Computed values

IrSn2 (space group Fm-3m), at 2 GPa
functional: optB88-vdW
DOS within ~0.2 eV of E_F: 0.463 states/eV per atom
⟨v_F⟩: 7.224 10⁵ m/s

TiNi5 (space group F-43m)
functional: LDA
DOS within ~0.2 eV of E_F: 1.043 states/eV per atom
Voigt–Reuss–Hill shear modulus: 113.2 GPa
Young's modulus (Voigt–Reuss–Hill average): 292.9 GPa
C11: 368.4 GPa
C12: 171.5 GPa
C44: 124.2 GPa

EuAg3 (space group Fm-3m)
functional: PBEsol
remark: doubtful
DOS within ~0.2 eV of E_F: 1.168 states/eV per atom
spin polarization P close to the Fermi level: 70.55 %

ScNi5 (space group P6/mmm), +1.2% biaxial strain in the (10-10) plane
functional: PBE
DOS within ~0.2 eV of E_F: 1.015 states/eV per atom
spin polarization P close to the Fermi level: -32.13 %
maximum site-projected spin moment: 0.371 μ_B
strain energy E_s: 3.234 meV/atom
mean biaxial stress (tension positive): 3.404 GPa

InAlSb2 (space group P-6m2)
functional: PBE+D3(BJ)
DOS within ~0.2 eV of E_F: 0.660 states/eV per atom
⟨v_F⟩: 5.673 10⁵ m/s

WMo2C3 (space group P-6m2)
functional: optB88-vdW
DOS within ~0.2 eV of E_F: 0.200 states/eV per atom

4H-Ag (space group P63/mmc), +2.4% biaxial strain in the (0001) plane, other dimensions held
functional: vdW-DF-cx
DOS within ~0.2 eV of E_F: 0.274 states/eV per atom
⟨v_F⟩: 13.72 10⁵ m/s
mean biaxial stress (tension positive): 5.458 GPa

WVSe2Te2, atomically thin sheet, on the lattice of WMoSe2Te2
functional: PBE
DOS within ~0.2 eV of E_F: 0.515 states/eV per atom

Si2CGe (space group P3m1)
functional: PBE
DOS within ~0.2 eV of E_F: 0.174 states/eV per atom

ZrPt2NiSi4 (space group Pm), +1.2% uniaxial strain along [001]
functional: PBEsol
DOS within ~0.2 eV of E_F: 0.542 states/eV per atom
strain energy E_s: 0.612 meV/atom
σ (uniaxial, tension positive): 1.069 GPa

Fe2PtNi (space group Pmmm)
functional: WC
DOS within ~0.2 eV of E_F: 0.629 states/eV per atom
⟨v_F⟩: 4.010 10⁵ m/s
spin polarization P close to the Fermi level: -37.83 %
maximum site-projected spin moment: 2.648 μ_B

CoAg2Cu (space group R3m), -2% uniaxial strain along [0001]
functional: LDA
DOS within ~0.2 eV of E_F: 0.789 states/eV per atom
⟨v_F⟩: 3.828 10⁵ m/s
spin polarization P close to the Fermi level: -61.82 %
maximum site-projected spin moment: 1.530 μ_B
strain energy E_s: 3.679 meV/atom
σ (uniaxial, tension positive): -4.441 GPa

SnSiGe2 (space group P3m1)
functional: LDA+SOC
DOS within ~0.2 eV of E_F: 0.065 states/eV per atom

BiSbTe3 (space group C2/m)
functional: PBEsol
remark: doubtful
DOS within ~0.2 eV of E_F: 0.045 states/eV per atom

MoNbN2 (space group R-3m)
functional: PBE
DOS within ~0.2 eV of E_F: 0.674 states/eV per atom
⟨v_F⟩: 5.394 10⁵ m/s

CsCl-type MnRh, +1% biaxial strain in the (001) plane
functional: PBE
DOS within ~0.2 eV of E_F: 0.774 states/eV per atom
spin polarization P close to the Fermi level: 77.62 %
maximum site-projected spin moment: 3.414 μ_B
strain energy E_s: 2.586 meV/atom
mean biaxial stress (tension positive): 2.506 GPa
experiment: unstrained MnRh (tetragonal CuAu (L1_0) type, P4/mmm): ordered moment = 2.3 μB (for Mn, 77 K, neutron diffraction)

NbMoSSe3 (space group P3m1)
functional: PBE
DOS within ~0.2 eV of E_F: 0.467 states/eV per atom

ScAs (space group Fm-3m), on the lattice of ScS
functional: PBEsol
DOS within ~0.2 eV of E_F: 0.138 states/eV per atom

WSiC2 (space group P63mc)
functional: LAK
DOS within ~0.2 eV of E_F: 0.427 states/eV per atom

LiPbAlP2 (space group Pmmm)
functional: r2SCAN
DOS within ~0.2 eV of E_F: 0.367 states/eV per atom

ZrTe2, atomically thin sheet, on the lattice of TiTe2
functional: PBE+SOC
DOS within ~0.2 eV of E_F: 0.414 states/eV per atom

NbTaTi2Si4 (space group Pmmm)
functional: rev-vdW-DF2
DOS within ~0.2 eV of E_F: 0.471 states/eV per atom

beta-AlCo
functional: SCAN
remark: doubtful: the average over energy may be far from the value at the Fermi level itself, and can even change the other way
DOS within ~0.2 eV of E_F: 0.409 states/eV per atom

SnBiF (space group P-6m2), on the lattice of SnSbF
functional: r2SCAN
DOS within ~0.2 eV of E_F: 0.403 states/eV per atom
⟨v_F⟩: 8.299 10⁵ m/s